Computed values

r2SCAN ΔSCF on r2SCAN+rVV10 geometries predicts that an F atom (in F5W; bonded to W; 1.9 Å above the adsorbate-free surface's top heavy atom; one of 2 alike) of the adsorbed product of the step WF6 → WF5* + F* on HfO₂(-111) (monoclinic, clean surface) (coverage = 0.76/nm2) (remark: not checked against measurements; the product may have lower forms; less sure, as electrons probably drifted into a level that the hole pulls down) has a F 1s core-electron binding energy shift (ΔCEBE) relative to F bound to W in an isolated WF₆ molecule of -2.82 eV and a final-state effect on the F 1s core-electron binding energy shift from F bonded to W in gaseous WF₆ of -1.52 eV.
r2SCAN ΔSCF on r2SCAN+rVV10 geometries gives an F atom (in F3Ti; bonded to Ti; one of 3 alike) of the adsorbed product of the step O-H* + TiF4 → O-TiF3* + HF on hydroxylated anatase TiO₂(001) surface (4.7 terminal OH/nm²) (coverage = 0.78/nm2) (remark: not checked against measurements; the real surface's full reconstruction is left out; the product may have lower forms) a F 1s core-electron binding energy shift (ΔCEBE) relative to F bound to Ti in an isolated TiF₄ molecule of -2.78 eV, an initial-state contribution to the fluorine 1s chemical shift from fluorine bonded to titanium in TiF₄ vapour of -1.22 eV and a final-state effect on the F 1s core-electron binding energy shift from F bonded to Ti in gaseous TiF₄ of -1.56 eV.
HSE06 ΔSCF on r2SCAN+rVV10 geometries gives an F atom (bonded to Cl; accepting an H bond from N; one of 3 alike) of intact adsorbed ClF3 on (0001) face of beta-Si₃N₄ bearing 6.0 NH₂ and 6.0 NH species per square nanometre (coverage = 0.67/nm2) (remark: not checked against measurements; at best metastable, as a reacted form is lower; less sure, as electrons probably drifted into a level that the hole pulls down) a F 1s CLS relative to gas-phase ClF₃ (F bonded to Cl, averaged over 3 atoms) of -5.21 eV.
HSE06 ΔSCF on r2SCAN+rVV10 geometries gives an F atom (bonded to B, and to Zr of the surface; accepting an H bond from O; one of 2 alike) of intact adsorbed BF3 on hydroxylated (-111) surface of monoclinic ZrO₂ with 4.5 bridging OH groups per nm² (coverage = 0.75/nm2) (remark: not checked against measurements; a bond of the surface opens) a F 1s core-electron binding energy shift (ΔCEBE) relative to F bound to B in an isolated BF₃ molecule of -3.73 eV.